| formula | method | remark | dissociation energy at 0 K [eV] |
|---|---|---|---|
| the gas-phase dissociation SnH(SiH3)⁺ (rearranged) → Sn(SiH3)⁺ + H | ωB97M-V//ωB97X-D3(BJ) | not checked against measurements | 2.33 |